Task: estimate the a calculation of masses (PBEsol's bands fitted to HSE06's, with spin-orbit coupling) result for CuAlGeSe4 in I-4, #82.
Answer: HSE06 conduction-band complexity factor 1.2, n-type DOS effective mass m_d* at the HSE06 level 0.61 m₀, effective mass m* of electrons along the axis of smallest mass from the HSE06 hybrid functional 0.42 m₀, HSE06 conduction-band effective mass in the heavy-mass direction 0.66 m₀, min[E_CB2(k) − E_CB1(k)] for k near the CBM (HSE06) 0.96 eV and assured HSE06 conduction-band complexity factor 1.0

Task: estimate the HSE06 hybrid DFT result for Ta3Rh3ZnSb2 in Imm2, #44.
Answer: calculated smallest valence-to-conduction band separation at the same k-point 1.30 eV, ρ 11.50 g/cm³ and signed distance to the hull of all other phases (positive above) 53 meV atom⁻¹